Simulation summary

With HSEsol, we obtain for a (11-20) slab of SiGe (#164) (7.9-Å-thick slab passivated with hydrogen) a conduction band minimum below the vacuum level of 3.15 eV.